DFT results

Formula & Space group & Method & Remark & Excess enthalpy over a mechanical mixture of Cmcm BaSe₃ and Cmcm CaSe₃ [meV atom⁻¹] \\
\hline
ordered Ba₀.₅Ca₀.₅Se₃ & Amm2 & PET-OMat-S+D3(BJ) (machine-learned potential) & doubtful: the cell and its end members may not have kept one structure & 35.93 \\